Computed values

| Formula | System | Theory | Remark | Minimum non-bonding separation of adsorbate Si from surface C [Å] | Maximum change in Si–H bond length upon adsorption [Å] |
|---|---|---|---|---|---|
| SiH4 adsorbed on bare diamond(100), with symmetric dimers (2×1) | coverage 0.99 per nm², intact | r²SCAN+rVV10 | a lower magnetic state wasn't used; at best metastable, as a reacted form is lower in r2SCAN+rVV10 | 3.46 | 0.003 |